{"compound": "α-SnO", "space_group": "P4/nmm", "method": "r2SCAN+rVV10", "first-step weight loss due to O2 release [%]": 11.9}
{"compound": "cubic KAg3O4", "space_group": "Pm-3n", "method": "r2SCAN", "first-step weight loss due to O2 release [%]": 3.7}
{"compound": "cubic K2BiPaO6", "space_group": "Pm-3m", "method": "r2SCAN", "first-step weight loss due to O2 release [%]": 2.6}
{"compound": "cubic LaCuO3", "space_group": "Im-3", "method": "r2SCAN", "first-step weight loss due to O2 release [%]": 2.1}
{"compound": "orthorhombic MnSn3O8", "space_group": "Cmmm", "method": "r2SCAN+rVV10", "first-step weight loss due to O2 release [%]": 1.8}
{"compound": "tetragonal K8Bi3Pa5O24", "space_group": "P4/m", "method": "r2SCAN", "first-step weight loss due to O2 release [%]": 1.9}
{"compound": "monoclinic Ti22Ta2O49", "space_group": "Pm", "method": "r2SCAN+U", "first-step weight loss due to O2 release [%]": 0.7}
{"compound": "monoclinic PtRhO4", "space_group": "P2/m", "method": "r2SCAN", "first-step weight loss due to O2 release [%]": 2.9}
{"compound": "orthorhombic K3BiPa2O9", "space_group": "Cmmm", "method": "r2SCAN", "first-step weight loss due to O2 release [%]": 1.7}
{"compound": "orthorhombic LiAg3W2O8", "space_group": "Pnnm", "method": "r2SCAN+U", "first-step weight loss due to O2 release [%]": 1.9}
{"compound": "orthorhombic Ba2CoSbO6", "space_group": "Amm2", "method": "r2SCAN+U", "first-step weight loss due to O2 release [%]": 1.0}